Q: What does r²SCAN give for triclinic Rh4SbTe3 (No. 1)?
A: The formation energy is -0.41 eV atom⁻¹.

Q: What does PBEsol give for rhombohedral Sc4Fe2NiBe (No. 166)?
A: The B_0 is 97 GPa.

Q: What does r²SCAN give for tetragonal CsMnSe2 (No. 119)?
A: The shear modulus G is 14 GPa and the Young's modulus is 35 GPa.

Task: estimate the r²SCAN result for orthorhombic CaReO3 (No. 62).
Answer: shear modulus G 84 GPa and Young's modulus 221 GPa